[transition-state theory on r²SCAN+rVV10] Ru(0001) (clean surface), reaction [C6H5N]H* + Hf(OtBu)4 → [C6H5N]Hf(OtBu)3* + tBuOH (Hf(OtBu)4 = tetrakis(tert-butoxo)hafnium) at a full inhibitor layer of aniline (bound by aniline → C6H6N* + ½ H2; 1.9 per nm²), 1.57 nm² cell, gas at 10 Pa (remark: not checked against measurements; with estimated vibrations): log10(r_net / s⁻¹) per site at 150 °C, competing reactions neglected = 0.7, log10(r_net / s⁻¹) per site at 250 °C, competing reactions neglected = -0.2, log10(r_net / s⁻¹) per site at 350 °C, competing reactions neglected = -0.8
[transition-state theory on r²SCAN+rVV10] bare W(110), reaction HfCl4 → HfCl3* + Cl* at a full inhibitor layer of butylamine (bound by BuNH2 → C4H10N* + ½ H2; 6.1 per nm²), less one molecule per cell,, 1.48 nm² cell, gas at 10 Pa (remark: not checked against measurements; from a constrained structure, not a true saddle; the inhibitors move aside, over an unknown barrier; the product can fall back, so it assumes a further step that takes 1 s; the top may be a constrained point on the way into the layer; with estimated vibrations): log10(r_net / s⁻¹) per site at 150 °C, competing reactions neglected = -20.7, log10(r_net / s⁻¹) per site at 250 °C, competing reactions neglected = -16.9, log10(r_net / s⁻¹) per site at 350 °C, competing reactions neglected = -15.2
[transition-state theory on ωB97M-V//r²SCAN+rVV10] a-Al2O3 (7.2 OH/nm²), reaction Mo(cht)(CO)3 → Mo(cht)(CO)2* + CO (Mo(cht)(CO)3 = tricarbonyl(cycloheptatriene)molybdenum) at a full inhibitor layer of acetic acid (bound by AcOH + OH* → C2H3O2* + H2O; 5.4 per nm²), less one molecule per cell,, 1.11 nm² cell, gas at 10 Pa (remark: not checked against measurements; a spectator ligand has slipped on or left its metal; one patch of a glass that a learned potential made; the reference layer relaxed to a lower form; the slab has a lower form; with estimated vibrations): log10(r_net / s⁻¹) per site at 150 °C, competing reactions neglected = -20.2, log10(r_net / s⁻¹) per site at 250 °C, competing reactions neglected = -16.8, log10(r_net / s⁻¹) per site at 350 °C, competing reactions neglected = -14.4
[transition-state theory on r²SCAN+rVV10] a-SiO2 (4.1 OH/nm²), reaction [C2H3O2]* + Hf(MeCp)2Me2 → Me* + [C2H3O2]Hf(MeCp)2Me (Hf(MeCp)2Me2 = dimethylbis(methylcyclopentadienyl)hafnium) at a full inhibitor layer of acetic acid (bound by AcOH + OH* → C2H3O2* + H2O; 3.4 per nm²), less one molecule per cell,, 1.45 nm² cell, gas at 10 Pa (remark: not checked against measurements; from a constrained structure, not a true saddle; one patch of a glass that a learned potential made; the slab has a lower form; with estimated vibrations): log10(r_net / s⁻¹) per site at 150 °C, competing reactions neglected = -10.5, log10(r_net / s⁻¹) per site at 250 °C, competing reactions neglected = -9.1, log10(r_net / s⁻¹) per site at 350 °C, competing reactions neglected = -8.2
[transition-state theory on optB88-vdW//r²SCAN+rVV10] Cu(111) (clean surface), reaction Ru(EtCp)2 → C14H17Ru* + H* (by C-H scission; Ru(EtCp)2 = bis(ethylcyclopentadienyl)ruthenium) at a full inhibitor layer of 1,3-dimethylimidazol-2-ylidene (bound by IMe → C5H7N2* + ½ H2; 3.4 per nm²), 1.48 nm² cell, gas at 10 Pa (remark: not checked against measurements; an unconfirmed saddle; assumes that the H is carried off; the inhibitors move aside, over an unknown barrier; with estimated vibrations): log10(r_net / s⁻¹) per site at 150 °C, competing reactions neglected = -20.9, log10(r_net / s⁻¹) per site at 250 °C, competing reactions neglected = -17.0, log10(r_net / s⁻¹) per site at 350 °C, competing reactions neglected = -14.3
[transition-state theory on rev-vdW-DF2//r²SCAN+rVV10] amorphous Si3N4 with 4.3×10¹⁴ cm⁻² NH2 and 4.3×10¹⁴ cm⁻² NH, reaction RuO4 → RuO4* (in which the surface's Si-N bond parts) at a full inhibitor layer of benzotriazole (bound by benzotriazole + NH2* → C6H4N3* + NH3; 3.4 per nm²), 1.16 nm² cell, gas at 10 Pa (remark: not checked against measurements; a structure isn't fully relaxed; from a constrained structure, not a true saddle; its edge-sharing tetrahedra may be unusually reactive; one patch of a glass that a learned potential made; the final products' energy is unknown; the slab has a lower form; with estimated vibrations): log10(r_net / s⁻¹) per site at 150 °C, competing reactions neglected = -35.4, log10(r_net / s⁻¹) per site at 250 °C, competing reactions neglected = -28.5, log10(r_net / s⁻¹) per site at 350 °C, competing reactions neglected = -23.8
[transition-state theory on r²SCAN+rVV10] amorphous HfO2 with 6.7 OH per nm², reaction Hf(MeCp)2Me(OMe) → Hf(MeCp)2(OMe)* + Me* (Hf(MeCp)2Me(OMe) = methoxo(methyl)bis(methylcyclopentadienyl)hafnium), 1.19 nm² cell, gas at 10 Pa (remark: this method missed its lab check on sticking probabilities; a lower path may exist; one patch of a glass that a learned potential made; other bonds change too; the product can fall back, so it assumes a further step that takes 1 s; with estimated vibrations): log10(r_net / s⁻¹) per site at 150 °C, competing reactions neglected = -8.4, log10(r_net / s⁻¹) per site at 250 °C, competing reactions neglected = -8.2, log10(r_net / s⁻¹) per site at 350 °C, competing reactions neglected = -9.6, log10(r_net / s⁻¹) per site at 450 °C, competing reactions neglected = -10.6
[transition-state theory on rev-vdW-DF2//r²SCAN+rVV10] amorphous TiO2 with 4.1 OH per nm², reaction [C4H9S]* + MoCl5 → Cl* + [C4H9S]MoCl4 at a full inhibitor layer of butanethiol (bound by BuSH + OH* → C4H9S* + H2O; 2.7 per nm²), 1.46 nm² cell, gas at 10 Pa (remark: not checked against measurements; from a constrained structure, not a true saddle; one patch of a glass that a learned potential made; the adsorbed product is only the whole precursor, with a bridging ligand; the products lie above the transition state; the separated products may be too high; with estimated vibrations): log10(r_net / s⁻¹) per site at 250 °C, competing reactions neglected = 4.1, log10(r_net / s⁻¹) per site at 400 °C, competing reactions neglected = 4.1, log10(r_net / s⁻¹) per site at 550 °C, competing reactions neglected = 4.0
[transition-state theory on rev-vdW-DF2//r²SCAN+rVV10] a-Ta2O5 (4.7 OH/nm²), reaction [C4H9S]* + Ru(EtCp)2 → EtCp* + [C4H9S]Ru(EtCp) (Ru(EtCp)2 = bis(ethylcyclopentadienyl)ruthenium) at a full inhibitor layer of butanethiol (bound by BuSH + OH* → C4H9S* + H2O; 3.1 per nm²), 1.27 nm² cell, gas at 10 Pa (remark: not checked against measurements; from a constrained structure, not a true saddle; one patch of a glass that a learned potential made; the separated products may be too high; the slab has a lower form; with estimated vibrations): log10(r_net / s⁻¹) per site at 150 °C, competing reactions neglected = -29.8, log10(r_net / s⁻¹) per site at 250 °C, competing reactions neglected = -24.5, log10(r_net / s⁻¹) per site at 350 °C, competing reactions neglected = -20.9
[transition-state theory on r²SCAN+rVV10] Mo(110) (clean surface), reaction Mo(NtBu)2(NMe2)2 → Mo(NtBu)(NMe2)2* + NtBu* (Mo(NtBu)2(NMe2)2 = bis(tert-butylimido)bis(dimethylamido)molybdenum) at a full inhibitor layer of butanal (bound by butanal → C4H7O* + ½ H2; 5.9 per nm²), 1.54 nm² cell, gas at 10 Pa (remark: not checked against measurements; a structure isn't fully relaxed; a surface atom is drawn up, over an unknown barrier; from a constrained structure, not a true saddle; its electronic state is in doubt; the final products' energy is unknown; the inhibitors move aside, over an unknown barrier; with estimated vibrations): log10(r_net / s⁻¹) per site at 150 °C, competing reactions neglected = -70.6, log10(r_net / s⁻¹) per site at 250 °C, competing reactions neglected = -58.3, log10(r_net / s⁻¹) per site at 350 °C, competing reactions neglected = -50.0